Computed values

crystal  symmetry  case  theory  remark  result
monoclinic HfVO4  P21  (100) face, t_film = 9.6 Å  DFT (PBEsol)  -  surface energy 1.28 J/m2
rhombohedral Sr2CaGa3Ge3H3  R3  -  revPBE+D3(BJ)  -  formation energy -0.52 eV/atom
monoclinic W2MoCrN4  Cm  -  RPBE  -  density of states within about 0.4 eV of the Fermi level 0.551 states/eV per atom; spin polarisation near the Fermi level 18.73 %; largest spin moment on one atom 1.600 μB
tetragonal La2Y2Sc3AlO12  P-4  -  MACE-MPA-0 (machine-learned potential)  doubtful: the cell and its end members may not have kept one structure  energy of mixing from LaYAl2O6 and LaYSc2O6 in the I-42m structure 11.65 meV/atom
rhombohedral ordered Ga0.6Al0.4Sb  R3m  (11-20) face, t_film = 8.8 Å  DFT (PBE)  -  electron affinity 3.96 eV
W2MoReSe7S  -  two-dimensional crystal  DFT (PBEsol)  -  formation energy -0.52 eV/atom
CdGeBr6  -  two-dimensional crystal  optB88-vdW  doubtful  hole mass (harmonic mean over directions) 1.526 m_e
trigonal NbW2MoS8  P3m1  neutral S monovacancy (site 8 of 8), supercell of 36 atoms  GFN1-xTB (tight binding)  -  density of states within about 0.4 eV of the Fermi level 0.306 states/eV per atom